gaseous SnS⁻, doublet, anion of: tin monosulfide / ωB97X-D3(BJ) / Sn–S distance 2.277 Å